B substituting for Si at the Σ3 (111)[1-10] symmetric tilt grain boundary in fluorite NiSi2, one solute atom per 0.88 nm² | r²SCAN (remark: not checked against measurements) | change in Griffith work of interfacial separation per solute atom (Rice-Wang, negative if embrittling), solute kept at the site where cleavage finds it -0.08 eV | change in work of separation per unit area (solute left in its as-cleaved position) -0.01 J m-2 | E(solute at its as-cleaved free-surface site) − E(solute substituted in bulk NiSi$_2$) -0.04 eV
Pd at the coincidence interface of Mo(110) with Ti-terminated TiN(111), one solute atom per 0.98 nm², matched at 14:13 surface cells, rotated by 0.8°, TiN strained by 0.2% and -2.7% | RPBE (remark: the same calculation in r2SCAN missed its lab check; an idealized interface, with no sites tried inside the TiN) | Δ(2γ_int) per solute atom in the Rice-Wang model, solute on the TiN fracture surface (negative = embrittling) -0.98 eV